Relaxed structures from a DFT study of gaseous TeMe(NiPr2); name: (diisopropylamido)(methyl)tellurium

They can include metastable forms and fragments. An ion may have rearranged or come apart. Learned potentials proposed many of the starting structures.

The neutral form of TeMe(NiPr2) (7 C, 17 H, 1 N and 1 Te atoms, singlet), relaxed in ωB97X-D3(BJ):
26
pbc="F F F"
Te -1.538 0.636 -1.075
C -2.363 1.873 0.437
H -3.274 2.339 0.031
H -1.643 2.653 0.713
H -2.62 1.265 1.313
C -1.166 -1.507 1.572
C -0.036 -1.374 0.55
C -0.127 -2.478 -0.51
N 0.016 -0.006 0.014
C 1.34 0.564 -0.272
C 1.864 0.296 -1.688
C 1.359 2.061 0.041
H -2.146 -1.379 1.084
H -1.153 -2.503 2.041
H -1.068 -0.744 2.359
H 0.916 -1.506 1.094
H -0.113 -3.474 -0.04
H -1.067 -2.386 -1.078
H 0.711 -2.427 -1.221
H 2.025 0.07 0.44
H 1.913 -0.781 -1.904
H 1.204 0.768 -2.435
H 2.875 0.715 -1.818
H 0.69 2.609 -0.642
H 2.374 2.472 -0.083
H 1.028 2.244 1.074

The cation of TeMe(NiPr2) (7 C, 17 H, 1 N and 1 Te atoms, charge +1, doublet), relaxed in ωB97X-D3(BJ):
26
pbc="F F F"
Te 1.096 2.008 -0.154
C 2.141 1.882 1.664
H 2.771 2.783 1.681
H 1.45 1.905 2.516
H 2.78 0.99 1.68
C 0.236 -0.381 -2.469
C -0.682 -0.033 -1.296
C -1.681 1.073 -1.636
N 0.116 0.319 -0.095
C 0.092 -0.59 1.072
C 0.619 -1.975 0.691
C -1.309 -0.622 1.687
H -0.367 -0.737 -3.317
H 0.951 -1.17 -2.198
H 0.802 0.502 -2.809
H -1.246 -0.931 -1.013
H -1.174 1.988 -1.989
H -2.307 1.329 -0.769
H -2.338 0.737 -2.452
H 0.777 -0.161 1.813
H 0.664 -2.6 1.595
H 1.631 -1.915 0.264
H -0.039 -2.484 -0.029
H -1.648 0.39 1.956
H -2.047 -1.07 1.005
H -1.288 -1.233 2.601

The anion of TeMe(NiPr2) (7 C, 17 H, 1 N and 1 Te atoms, charge -1, doublet), relaxed in ωB97X-D3(BJ):
26
pbc="F F F"
Te 1.308 0.119 3.119
C -0.532 -1.021 3.219
H -1.27 -0.645 2.492
H -0.339 -2.083 3.006
H -0.971 -0.941 4.225
C -2.191 1.199 -0.404
C -0.679 1.022 -0.273
C 0.053 2.372 -0.295
N -0.182 0.214 -1.373
C 0.976 -0.579 -1
C 1.869 -0.792 -2.221
C 0.48 -1.913 -0.422
H -2.699 0.222 -0.377
H -2.443 1.688 -1.36
H -2.583 1.812 0.424
H -0.434 0.56 0.702
H 1.135 2.227 -0.157
H -0.127 2.899 -1.248
H -0.298 2.996 0.541
H 1.548 -0.086 -0.19
H 2.75 -1.401 -1.959
H 1.31 -1.304 -3.022
H 2.223 0.173 -2.618
H -0.133 -1.745 0.475
H 1.341 -2.528 -0.114
H -0.112 -2.465 -1.172
